First-principles data

triclinic MgMnF5 (P-1) was studied in r²SCAN+U, where its incompressibility equals 61 GPa.
orthorhombic LuCoGe (Pnma) was studied in r2SCAN meta-GGA, where its maximum on-site magnetic moment equals 1.12 μB, its magnetisation μ_0M equals 0.00 T, its Fermi-level spin polarization magnitude equals 0.00 % and its energy of the lowest non-ferromagnetic order relative to the ferromagnetic state equals -58 meV per magnetic atom.
Within r2SCAN meta-GGA, the (210) surface plane of cubic PrPdBi (F-43m) is found to have an E_surf of 1.06 J/m^2.
Within optB86b-vdW, orthorhombic CuSbSe (Pmn21) is found to have a V/N of 21.4 Å^3/atom.
Within HSE06 hybrid DFT, half-Heusler YPtBi is found to have a computed band gap of 0.00 eV.
The (30-1) surface of Mg2Ge2As3P (C2) was studied in r2SCAN meta-GGA, where its E_surf equals 0.72 J/m^2.
Within HSE06 hybrid DFT, tetragonal ordered BeSn0.5Si0.5P2 (I-4) is found to have a V/N of 18.1 Å^3/atom.
Within r2SCAN meta-GGA, hexagonal LaCo3GeC (P6/mmm) is found to have a calculated density of 8.50 g/cc, an energy relative to the most stable decomposition products of 134 meV/atom, a crystal binding energy relative to isolated atoms of 5.13 eV atom⁻¹ and a total DOS at the Fermi energy of 0.27 per eV per atom.